Simulation summary

With HSE06-D3(BJ)//r2SCAN+rVV10, we obtain for the reaction H(g) + F* → HF(g) (abstraction by a radical) at a surface Si atom on 2×1-reconstructed 3C-SiC(001) surface, otherwise fully H-terminated (a neighbouring Si bears H, 1.52 nm² cell) (remark: not checked against measurements) a reaction energy ΔE, separated reactants → separated products of 0.30 eV.
With RPBE//r2SCAN+rVV10, we obtain for the etch step H(g) → H (on the site's own Si), with the surface's Si-Si parted (the first reaction of H• near the Si-Si back bond of (*Si)(*SiF)SiF2; once the site has reacted with 1 F2) on F-terminated Si(110) (one F per surface Si atom) (1.25 nm² cell) (remark: not checked against measurements) an energy of the product state with respect to the non-interacting reactants of -1.00 eV.
With RPBE//rev-vdW-DF2, we obtain for N2O* dissociation to N2* and O* on Ir(111) with 1.9 preadsorbed methylcyclopentadienyl groups per nm² (1.61 nm² cell) (remark: not checked against measurements) a ΔE of reaction with adsorbates at infinite separation of -1.97 eV.
Calculations on the bond-breaking step AlH2(CH3)* → AlH2* + CH3* on η2-CuAl(001) (b < c < a) terminated in Al/Cu with rev-vdW-DF2 (remark: this method puts whole depositions too far uphill) yield a ΔE of reaction with adsorbates at infinite separation of 0.14 eV.
With optB88-vdW//rev-vdW-DF2, we obtain for the reaction CH3N(CH3)CH2CHN(CH3)CH3* → CH3N(CH3)CHCH2* + N(CH3)2* on Ni/Si-terminated NiSi(010) (axes b < a < c) (remark: not checked against measurements) a ΔE of reaction with adsorbates at infinite separation of -0.87 eV.
Calculations on the reaction NH3* → NH2* + H* on Rh(111) precovered with 11.9 F per nm² (1.01 nm² cell) with optB88-vdW//rev-vdW-DF2 (remark: not checked against measurements; the layer rearranges into a higher form than its reference, and a lower one may exist) yield a ΔE of reaction with adsorbates at infinite separation of 2.30 eV.
With optB88-vdW//rev-vdW-DF2, we obtain for the reaction Al(EtCp)(CH3)* → Al(CH3)* + (EtCp)* on Al/Ru-terminated RuAl(110) (remark: this method puts whole depositions too far uphill; an adsorbate's ring lies on the surface, and has nearly left its metal) a ΔE of reaction with adsorbates at infinite separation of -0.34 eV.
With optB88-vdW//rev-vdW-DF2, we obtain for the reaction SiBrI2* → SiBrI* + I* on Si-terminated ZrSi2(021) (axes c < a < b) (remark: not checked against measurements) a ΔE of reaction with adsorbates at infinite separation of -0.88 eV.